Simulation summary

| Compound | Space group | Theory | Energy of formation [eV per atom] |
|---|---|---|---|
| Sc2GeSiO7 | Cm, monoclinic | DFT-PBEsol | -2.9 |
| scandium indium gallium nitride (Sc2In2GaN5) | R3m, rhombohedral | PET-OMat-S+D3(BJ) (machine-learned potential) | -0.8 |